Simulation summary

Compound & Case & Functional & Remark & Harm. freq. [cm^-1] \\
\hline
Q³ α-cristobalite SiO2(101) surface (4.9 SiOH nm⁻²) & gain peak (mostly the symmetric C-H stretch of CH3 bonded to N) in the infrared difference spectrum (after less before, reacting groups only, field normal to the surface, 20 cm-1 line width) of the step Zr-O-H* + Hf(NMe2)4 → Zr-O-Hf(NMe2)3* + HNMe2 (earlier: ZrCl4 binds at O-H and loses Cl as HCl, then H2O replaces the grafted group's Cl with OH, releasing HCl (three times)), cell covering 1.6 square nanometres & r2SCAN+rVV10 & such values missed their lab check in r2SCAN+rVV10; the product may have lower forms & 2936 \\